Calculated properties

orthorhombic ordered Ge0.5Si0.5O2 (Cmmm, No. 65) by PBEsol → lowest q = 0 optical phonon frequency ν_opt (minus sign if imaginary) 181.6 cm-1
trigonal F2Zn (P3121, No. 152) by PBEsol → lowest q = 0 optical phonon frequency ν_opt (minus sign if imaginary) 76.78 cm-1, mean high-frequency relative permittivity 2.250, mean long-wavelength refractive index 1.500, birefringence Δn (ne − no) 0.010; vs measured: F2Zn (rutile, P42/mnm): refractive index = 1.497 (single crystal)
monoclinic F3N3Sc4 (C2, No. 5) by SevenNet-0 (machine-learned potential) → lowest q = 0 optical phonon frequency ν_opt (minus sign if imaginary) 128.8 cm-1
PbF2 (Fm-3m) by LDA → lowest q = 0 optical phonon frequency ν_opt (minus sign if imaginary) 125.7 cm-1, mean high-frequency relative permittivity 3.460, mean long-wavelength refractive index 1.860, birefringence Δn (ne − no) 0.000; vs measured: electronic permittivity = 2.9 (fluorite, approximate value), refractive index = 1.7649 (cubic, single crystal, at 600 nm)
cubic AgBr6CrK2 (Fm-3m, No. 225) by PET-OMat-S (machine-learned potential) → lowest q = 0 optical phonon frequency ν_opt (minus sign if imaginary) -39.98 cm-1
monoclinic ordered Ta0.5Nb0.5As (Pm, No. 6) by PET-OMAD-S (machine-learned potential) → lowest q = 0 optical phonon frequency ν_opt (minus sign if imaginary) 21.48 cm-1
rhombohedral ordered AlP0.5As0.5 (R3m, No. 160) by MACE-MPA-0 (machine-learned potential) → lowest q = 0 optical phonon frequency ν_opt (minus sign if imaginary) 95.79 cm-1
delta-NW, at 8 GPa by PET-MAD-S 1.6 (machine-learned potential) → lowest q = 0 optical phonon frequency ν_opt (minus sign if imaginary) 430.8 cm-1
trigonal NbO6SiZr (P3m1, No. 156) by MACE-MPA-0 (machine-learned potential) → lowest q = 0 optical phonon frequency ν_opt (minus sign if imaginary) -314.4 cm-1
tetragonal O2SnZn (I4mm, No. 107) by SevenNet-l3i5+D3(BJ) (machine-learned potential) → lowest q = 0 optical phonon frequency ν_opt (minus sign if imaginary) 129.7 cm-1
trigonal Ag3AuI4 (P3m1, No. 156) by PET-OMAD-S+D3(BJ) (machine-learned potential) → lowest q = 0 optical phonon frequency ν_opt (minus sign if imaginary) 18.33 cm-1
orthorhombic Al3As2BSb2 (Amm2, No. 38) by PBEsol → lowest q = 0 optical phonon frequency ν_opt (minus sign if imaginary) 39.93 cm-1
AlB2-type B2Mg (P6/mmm, No. 191) by PBE → lowest q = 0 optical phonon frequency ν_opt (minus sign if imaginary) 332.4 cm-1
orthorhombic As2B3P (Imm2, No. 44) by PBEsol → lowest q = 0 optical phonon frequency ν_opt (minus sign if imaginary) 180.1 cm-1
fluorite MgF2 (Fm-3m) by vdW-DF-cx → lowest q = 0 optical phonon frequency ν_opt (minus sign if imaginary) 290.8 cm-1
monoclinic BInN2 (Cm, No. 8) by PBEsol → lowest q = 0 optical phonon frequency ν_opt (minus sign if imaginary) 82.96 cm-1
monoclinic AlLaN4Sc2 (P2/m, No. 10) by PBE → lowest q = 0 optical phonon frequency ν_opt (minus sign if imaginary) -165.3 cm-1
cubic Ag2O, [110] axis strained uniaxially by -0.8% by PET-OMat-S (machine-learned potential) → lowest q = 0 optical phonon frequency ν_opt (minus sign if imaginary) 32.14 cm-1
monoclinic ordered ZnSe0.4Te0.6 (Cm, No. 8) by Stillinger-Weber (force field) → lowest q = 0 optical phonon frequency ν_opt (minus sign if imaginary) 69.87 cm-1
cubic FeSi (P213, No. 198), in the OsSi lattice by PET-OMat-S (machine-learned potential) → lowest q = 0 optical phonon frequency ν_opt (minus sign if imaginary) 152.7 cm-1
orthorhombic Ca2O5Zn3 (Immm, No. 71) by CHGNet 0.3.0 (machine-learned potential) → lowest q = 0 optical phonon frequency ν_opt (minus sign if imaginary) -183.7 cm-1
tetragonal As2Ga3Sb (I-4m2, No. 119) by AM05 → lowest q = 0 optical phonon frequency ν_opt (minus sign if imaginary) 55.28 cm-1
Pb3S2Se (P-3m1) by MACE-MPA-0 (machine-learned potential) → lowest q = 0 optical phonon frequency ν_opt (minus sign if imaginary) 27.22 cm-1
hexagonal CIn (P63mc, No. 186), in the InN lattice by PBEsol → lowest q = 0 optical phonon frequency ν_opt (minus sign if imaginary) 68.80 cm-1
tetragonal Ca2F6Sr (I4/mmm, No. 139), (001) in-plane biaxial strain of +1% by PBE → lowest q = 0 optical phonon frequency ν_opt (minus sign if imaginary) 88.89 cm-1, mean high-frequency relative permittivity 2.244, mean long-wavelength refractive index 1.498, birefringence Δn (ne − no) -0.004
CuTlAl (Fmmm) by PET-MAD-S 1.6 (machine-learned potential) (remark: doubtful: it relaxed to a cell whose proportions differ from the given one's by over 8%) → lowest q = 0 optical phonon frequency ν_opt (minus sign if imaginary) 29.70 cm-1
trigonal AlAs2In2Sb (P3m1, No. 156), at 1 GPa by PBEsol → lowest q = 0 optical phonon frequency ν_opt (minus sign if imaginary) 31.07 cm-1
trigonal Bi2O6Sr (P-31m, No. 162) by BLYP → lowest q = 0 optical phonon frequency ν_opt (minus sign if imaginary) 69.49 cm-1
P-AuBr, [100] axis strained uniaxially by -4.5% by PBE+D4 → lowest q = 0 optical phonon frequency ν_opt (minus sign if imaginary) 19.53 cm-1
2H-Ge, biaxially strained by -3% in the (0001) plane, cell otherwise fixed by PET-OMat-S (machine-learned potential) → lowest q = 0 optical phonon frequency ν_opt (minus sign if imaginary) 47.66 cm-1
hcp Re (P63/mmc, No. 194) by r2SCAN → lowest q = 0 optical phonon frequency ν_opt (minus sign if imaginary) 21.20 cm-1
tetragonal Ge2W (I4/mmm, No. 139), biaxially strained by +1% in the (100) plane, cell otherwise fixed by PBEsol → lowest q = 0 optical phonon frequency ν_opt (minus sign if imaginary) 164.8 cm-1